Computed values

[HSE06@PBE] Mg3ZnCd2Te6 (space group Cm), (010) surface, 13.6 Å film: calculated VBM–CBM gap = 2.5 eV